[DFT-r2SCAN] Sm4NiCd (F-43m, cubic): lowest antisite pair formation energy = 0.94 eV
[DFT-r2SCAN] Sc2Ni3 (Cmce) (remark: another defect is cheaper): lowest antisite pair formation energy = 1.91 eV